Hf2NPtTi (P4/mmm, #123) by r2SCAN => field gradient Vzz (Hf) -25.6 ×10²¹ V/m², field gradient's asymmetry (Hf) 0.06, quadrupole coupling size (Hf) 2089 MHz, highest NQR line (Hf) 447 MHz, field gradient Vzz (Ti) -9.39 ×10²¹ V/m², field gradient's asymmetry (Ti) 0.00
Ba10As4O3 (I4/mmm) by r²SCAN+rVV10 => interband ε2 (0.5 eV) 23, interband ε2 (0.75 eV) 8.9, interband ε2 (1 eV) 2.6, interband ε2 (1.25 eV) 0.91, interband ε2 (1.5 eV) 0.67, interband ε2 (2 eV) 1.6
C2H6CoO6 (P2_1/c, #14) by HSE06 => computed band gap 4.7 eV
C28H12F4N4O2S2 (P-1, #2) by r²SCAN+rVV10 => electron density of states mass 5.0 m_e, effective density of conduction states at 300 K 2.8e+20 per cm³, distance to the next conduction band 2.35 eV, hole mass 4.4 m_e, hole density of states mass 4.0 m_e, effective density of valence states at 300 K 2e+20 per cm³
V6W5Cr (Immm) by r2SCAN => sizes of spin moments (with spin-orbit coupling, Cr) 1.86 μB
TiTaMn2 (Fm-3m) by r2SCAN => net magnetic moment 0.1 μB/atom
At4MgRb2 (I4/mmm, #139) by r2SCAN => r2SCAN gap without the coupling 2.41 eV
C9H13AgBr2N4S (P-1) by r²SCAN+rVV10 => mean electron effective mass 9.50 m_e